Simulation summary

Calculations on Co(CO)2(NO) adsorbed on Al/Co-terminated CoAl(110) with rev-vdW-DF2 (remark: this method missed its lab check) yield a formation energy relative to Co(s), CH₄(g), H₂O(g), NH₃(g) and H₂(g) of 3.86 eV.

With DD-PBE0, we obtain for interstitial molecular H₂ in low-density amorphous InGaZnO₄ (ρ = 4.75 g/cm³) (mean over sites beside voids, Fermi level at the conduction band minimum, against H2 gas) (remark: a learned potential made the glass; not checked against measurements) a ΔE_f of undissociated H₂ in the 0 charge state of -0.09 eV.

Calculations on CHCHCHCHCH(ads) on CoSi(100) with Co/Si termination with rev-vdW-DF2 (remark: this method missed its lab check) yield a formation energy referenced to gas-phase CH₄ and H₂ of 5.03 eV.

With HSE06 (relaxed in HSE06), we obtain for nitrogen substituting for oxygen in amorphous gallium zinc oxide with Ga:Zn = 5:1 (at an O site originally bonded to Ga at 1.81 Å, Ga at 1.84 Å, Zn at 2.08 Å, Fermi level at the conduction band minimum, against ½N2 and ½O2) (remark: a learned potential made the glass; not checked against measurements, and a related check on crystals missed; one site in one model) a defect formation energy, q = +1 of 6.55 eV, a defect formation energy, q = 0 of 4.72 eV and a defect formation energy, q = -1 of 3.21 eV.

Calculations on the CCHCHCHC(C)CC/Mo(321) adsorption system with optB88-vdW//rev-vdW-DF2 (remark: the same calculation in rev-vdW-DF2 missed its lab check) yield a formation energy referenced to gas-phase CH₄ and H₂ of 7.15 eV.

Calculations on Al(CH3)Cp adsorbed on Al-terminated γ-TiAl(110) with RPBE//rev-vdW-DF2 (remark: the same calculation in rev-vdW-DF2 missed its lab check) yield a formation energy relative to Al(s), CH₄(g) and H₂(g) of 6.88 eV.

With RPBE//rev-vdW-DF2, we obtain for Ti(CH₃)Cl(ads) on TiN(100) with N/Ti termination (remark: the same calculation in rev-vdW-DF2 missed its lab check) a formation energy relative to Ti(s), CH₄(g), HCl(g) and H₂(g) of -0.44 eV.

With HSE06+D3(BJ), we obtain for a vacant S site near the amorphous SiO₂/monolayer MoS₂ interface (1.5 Å into the monolayer MoS2 from interface 2, at a site bonded to 3 Mo, Fermi level at the VBM of monolayer MoS2, against orthorhombic S8) (remark: one site in one model; the defect moves or rebonds away from this site; not converged with the cell's size; not checked against measurements) a formation energy (q = +1) of 3.19 eV.